Simulation summary

AlAgIrTa in F-43m was studied in DFT-r2SCAN, where its mass per unit volume equals 13.30 g cm⁻³, its mean nearest-neighbour distance equals 2.741 Å, its lattice parameter a equals 6.331 Å and its mean Ir-site bond distance (CN = 8) equals 2.741 Å.
Ba6Pt5O15 in R32 was studied in DFT-r2SCAN, where its mass per unit volume equals 8.314 g cm⁻³, its mean nearest-neighbour distance equals 2.168 Å, its lattice parameter a equals 9.905 Å, its c-axis lattice parameter equals 14.38 Å and its mean Pt-site bond distance (CN = 6) equals 2.096 Å.
NbBaO3 in P6_3/mmc was studied in DFT-r2SCAN, where its mass per unit volume equals 6.521 g cm⁻³, its mean nearest-neighbour distance equals 2.204 Å, its lattice parameter a equals 5.905 Å, its c-axis lattice parameter equals 14.08 Å and its mean Nb-site bond distance (CN = 6) equals 2.055 Å.
Within DFT-r2SCAN, CoNb8 in I4/mmm is found to have a mass per unit volume of 8.667 g cm⁻³, a mean nearest-neighbour distance of 2.763 Å, a lattice parameter a of 9.664 Å, a c-axis lattice parameter of 3.291 Å and a mean Co-site bond distance (CN = 8) of 2.746 Å.
2H-WSSe was studied in r2SCAN+rVV10, where its mass per unit volume equals 8.481 g cm⁻³, its mean nearest-neighbour distance equals 2.462 Å, its lattice parameter a equals 3.260 Å, its c-axis lattice parameter equals 12.54 Å and its mean W-site bond distance (CN = 6) equals 2.485 Å.
Rh2Pt2Cu3 in C2/m was studied in DFT-r2SCAN, where its mass per unit volume equals 13.93 g cm⁻³, its mean nearest-neighbour distance equals 2.601 Å, its lattice parameter a equals 11.37 Å, its lattice parameter b equals 2.702 Å, its c-axis lattice parameter equals 6.567 Å and its conventional unit cell angle β equals 111.6 °.
RuZr2Si3 in P6_3/mmc was studied in DFT-r2SCAN, where its mass per unit volume equals 6.676 g cm⁻³, its mean nearest-neighbour distance equals 2.628 Å, its lattice parameter a equals 5.167 Å, its c-axis lattice parameter equals 7.912 Å and its mean Ru-site bond distance (CN = 6) equals 2.496 Å.
Au4S3 in I4_1/amd was studied in DFT-r2SCAN, where its mass per unit volume equals 8.866 g cm⁻³, its mean nearest-neighbour distance equals 2.337 Å, its lattice parameter a equals 7.325 Å, its c-axis lattice parameter equals 12.35 Å and its mean distance between the Au site and its first-shell neighbors equals 2.397 Å.